cubic gallium antimonide, chlorine interstitial defect / DFT-HSE06 (remark: an unsure finite-size correction; a lower state may be missing; not converged with the cell's size; spin-orbit coupling matters here, and is left out; this method missed its lab check) / (+1/-1) charge transition level above the VBM: 0.44 eV / (+1/-1) charge transition level below the CBM: 0.44 eV
Si(100)-(2×1), with one OH and one H on each dimer, and every OH on the same side of the row, C atom (in C5H8O2; bonded to O and 2 C, and to Si of the surface) of reacted acetylacetone (enol) (inserted into a surface Si-Si bond), coverage 0.85 per nm² / r²SCAN+rVV10 (remark: other products may be lower) / interatomic distance between bonded C and O atoms: 1.44 Å / minimum bond distance r_min(C–C): 1.50 Å / max. C-C bond distance: 1.53 Å / d(C–Si_surf): 1.95 Å / z coordinate relative to the highest non-hydrogen atom of the slab without adsorbate: 0.1 Å
slab model of the orthorhombic Pca21 HfO2 (101) surface (free-standing, 8 cation layers), polar axis [001], F-substituted surfaces, 2 O per 36 Å² on each face exchanged for 2 F apiece / r²SCAN+rVV10 (remark: not checked against measurements; it may have no barrier to the lower form; only metastable; the k-mesh can miss a band edge) / ionization potential of the positively poled surface: 8.07 eV / ionisation potential at the negatively polarised face: 9.70 eV / electron affinity (EA) on the face with positive polarisation charge: 4.11 eV / E_ea (negatively polarised face): 5.75 eV / calculated electronic band gap (counting any surface states): 3.96 eV
F dopant at the O site of amorphous In-Ga-O with cation ratio In:Ga = 1:1, O site originally coordinated by two Ga (1.84, 1.84 Å) and one In (2.18 Å), Fermi level at the CBM, referenced to ½F2 and ½O2 / DFT-HSE06 (remark: a learned potential made the glass; not checked against measurements; one site in one model) / formation energy of the defect in the +1 charge state: -0.30 eV / formation energy of the defect in the -1 charge state: 1.00 eV
gas-phase dissociation i-C3F7CN⁺ (much stretched) → i-C3F7⁺ + CN, parent molecule: heptafluoroisobutyronitrile / ωB97M-V//ωB97X-D3(BJ) (remark: not checked against measurements; DFT may falsely share the charge between the ion's pieces) / D(0 K): 2.49 eV
cubic boron arsenide in F-43m, cubic, chlorine-for-arsenic substitution, neutral defect with 2 unpaired electrons / PBEsol (partly with r²SCAN force constants) + T-matrix and Boltzmann transport (remark: the same calculation in r2SCAN missed its lab check; leaves out scattering by the defect's spin or reorientation; from a small supercell, whose images affect the defect strongly) / lattice heat conductivity for 1 × 10¹⁷ defects per cubic centimetre at 300 K: 1230 W/(m·K) / phonon thermal conductivity at 300 K and a defect density of 1 × 10¹⁸ cm⁻³: 1060 W/(m·K) / lattice thermal conductivity κ_l (300 K, 1e19 defects/cm³): 493 W/(m·K) / phononic thermal conductivity at 300 K with 1 × 10²⁰ defects per cubic centimeter: 131 W/(m·K) / phonon thermal conductivity at 300 K and a defect density of 1 × 10²¹ cm⁻³: 42.8 W/(m·K)
N on O's site in amorphous InGaZnO4 of low density (5.53 g/cm³), at an O site originally bonded to Ga at 1.90 Å, Zn at 2.02 Å, In at 2.11 Å, Zn at 2.12 Å / HISS (remark: a learned potential made the glass; not checked against measurements, and a related check on crystals missed; one site in one model) / incorporation energy of ½N2 into the O vacancy (initial charge 0, final charge -1, Fermi energy at the CBM, negative if exothermic): -0.22 eV / incorporation energy of ½N2 into the O vacancy (initial charge +2, final charge -1, Fermi energy at the CBM, negative if exothermic): -0.46 eV
nickel monoaluminide (NiAl) in Pm-3m, cubic, substrate-free layer, 3.04 nm thick, parallel to the (110) plane, 15 monolayers / PBEsol on rescaled r²SCAN geometries / electronic density of states at the Fermi energy, N(E_F): 0.424 states/(eV atom)
platinum silicide (PtSi) in Pnma, orthorhombic, titanium-for-silicon substitution / DFT-PBEsol (remark: not checked against measurements; the crystal distorts easily, so it may depend on the cell) / relative formation energy of Ti (most stable site = 0) under extreme Pt-rich conditions, at which a native defect forms at no energy cost: 0.08 eV / relative formation energy of Ti (most stable site = 0) under extreme Si-rich conditions, at which a native defect forms at no energy cost: 2.01 eV / defect formation energy relative to the lowest-energy Ti site, with chemical potentials halfway between their extremes: 1.04 eV
fluorinated MgO(111), with 13.1 bridging F per nm², Cl atom (bonded to Al; one of 3 alike) of intact adsorbed AlCl3, coverage = 1.09/nm2 / HSE06 ΔSCF on r²SCAN+rVV10 geometries (remark: its lab check passed, but had no case like this) / BE(Cl 2p3/2) relative to E_vac of the surface prior to adsorption (single-line experimental calibration): 204.39 eV
CF3CO* dissociation into CF3* and CO* on O-precovered Rh(111) (6.0 O/nm²), 1.01 nm² surface supercell / harmonic transition-state theory on r²SCAN+rVV10//rev-vdW-DF2 (remark: the same calculation in rev-vdW-DF2 missed its lab check on clean surfaces' barriers; the layer rearranges into a higher form than its reference, and a lower one may exist; the slab's lower magnetic state isn't used) / log10 k_f(200 °C) in s⁻¹: -4.2 / log10 k_f(300 °C) in s⁻¹: -0.9 / log10 k_f(400 °C) in s⁻¹: 1.4 / log10 of the reverse reaction rate per site in s⁻¹ at unit coverages and 300 °C: -11.0
4H-silicon carbide, fluorine-for-carbon substitution paired with a silicon vacancy defect, at the hexagonal Si site and the quasi-cubic C site, total magnetic moment 2 μB (charge +1) and 1 μB (charge 0), metastable state of charge 0 / HISS (remark: from an extrapolated curve; such barriers missed their lab check, and real ones can be far lower) / classical electron capture barrier at charge +1 from the configuration coordinate diagram: 0.52 eV